Simulation summary

Within DFT-r2SCAN, Co3BiO8 in R-3m (at 20 GPa) is found to have a volume of 10.1 Å³ per atom.